First-principles data

BaZnAlSi₂ (space group I4̄m2, no. 119) / HSE03 / calculated energy band gap 0.00 eV
La₂AsTe (space group C2/m, no. 12) / r²SCAN / calculated energy band gap 0.00 eV
Ti₅V₃ (space group P4/mmm, no. 123) / HSE06 / calculated energy band gap 0.00 eV
Ti₂MoAl₂ (space group C2/m, no. 12) / r²SCAN / calculated energy band gap 0.00 eV
Y₂GeC (space group R3̄m, no. 166) / r²SCAN+SOC / calculated energy band gap 0.00 eV
BaGeP₂ (space group I4̄2d, no. 122) / HSE06 / calculated energy band gap 1.18 eV
Ge3Si5 (space group R3m), -1.6% uniaxial strain along [0001] / HSE06 / calculated energy band gap 0.94 eV
AgAl (space group Pmma, no. 51) / HSEsol+SOC / calculated energy band gap 0.00 eV